DFT results

| Crystal | Case | Theory | Remark | E_vac − E_VBM [eV] |
|---|---|---|---|---|
| InSbSe₂Te | two-dimensional crystal, untwisted bilayer, Te over deeper-lying Se | DFT (r2SCAN) | doubtful | 5.9 |
| PbBr2 | sheet | rev-vdW-DF2 | - | 7.2 |
| BiSbSe₃ | two-dimensional crystal, two monolayers stacked with a 180° twist, selenium above deeper-lying selenium | hybrid DFT (HSE06) | doubtful | 5.7 |
| PtSe₂ | two-dimensional crystal, bilayer, parallel stacking, Se over Se | PW91 | - | 5.4 |
| SnZnSe2 | sheet, two layers, parallel, Se over a hollow | PBE+D3 | doubtful | 6.2 |
| BiSbTe₃ | two-dimensional crystal | PBE+D3(BJ) | doubtful | 5.1 |
| MoSSe | sheet, two layers, turned 180°, S over a hollow | DFT-LDA | doubtful | 4.8 |
| MoS₂ | two-dimensional crystal, bilayer, parallel stacking, S over S | DFT-LDA | - | 5.9 |
| Bi₂Te₂S | two-dimensional crystal, 180°-twisted bilayer, Te-on-Te stacking | rVV10 | - | 5.4 |
| Bi₂SeTe₂ | two-dimensional crystal, bilayer, 0° twist, Te atop Bi | DFT-LDA | doubtful | 5.8 |
| SnS₂ | two-dimensional crystal, 180°-twisted bilayer, S-on-S stacking | HSEsol | - | 7.4 |
| CdF2 | sheet | DFT-LDA | - | 9.2 |
| InS | sheet, two layers, turned 180°, S over S | PBE0@PBE | - | 7.0 |
| ZrSeTe | two-dimensional crystal, untwisted bilayer, Te facing a hollow of the other layer | DFT (PBE) | doubtful: the smearing may have much effect on the result | 5.3 |
| HfSSe | two-dimensional crystal, bilayer, 0° twist, S atop Se | rSCAN | doubtful | 6.1 |
| WS₂ | two-dimensional crystal, 180°-twisted bilayer, S-on-S stacking | SCAN | - | 5.8 |
| Sb2Se2Te | sheet, two layers, turned 180°, Se over Se | hybrid DFT (HSE06) | - | 5.7 |
| BiSbSeTe₂ | two-dimensional crystal, bilayer, parallel stacking, Te over Te | r2SCAN+rVV10 | doubtful | 5.1 |
| SnSb2Te4 | sheet | rVV10 | - | 5.1 |
| ZrS₂ | two-dimensional crystal, bilayer, parallel stacking, S over S | PBE+D3(BJ) | - | 6.4 |
| InGaS₂ | two-dimensional crystal, bilayer, parallel stacking, S over S | HSE06@PBE | doubtful | 6.9 |
| GeSe | two-dimensional crystal, 180°-twisted bilayer, Ge-on-Ge stacking | DFT (r2SCAN) | doubtful | 5.7 |
| CdCl₂ | two-dimensional crystal, two monolayers stacked with a 180° twist, chlorine above cadmium | DFT-LDA | - | 8.0 |
| MgCl₂ | two-dimensional crystal | r2SCAN+D4 | - | 8.6 |
| Al₂SeS | two-dimensional crystal, two monolayers stacked with a 180° twist, selenium above sulfur | BLYP+D3 | doubtful | 5.5 |
| MoSeTe | sheet, two layers, parallel, Te over Se | DFT-LDA | doubtful | 5.7 |
| WSSe | two-dimensional crystal, untwisted bilayer, S facing a hollow of the other layer | DFT (PBE) | doubtful | 4.1 |
| SnSSe | two-dimensional crystal, bilayer, parallel stacking, S over S | HSE03 | doubtful | 6.3 |
| TiSe₂ | two-dimensional crystal | hybrid DFT (HSE06) | - | 6.7 |
| BN | two-dimensional crystal, bilayer, parallel stacking, N over N | DFT-LDA | - | 6.0 |
| ScGe2SbS5 | sheet | HSEsol | doubtful | 6.6 |
| WSeTe | two-dimensional crystal, two monolayers stacked with a 180° twist, tellurium above selenium | PBE+D3(BJ) | doubtful | 5.3 |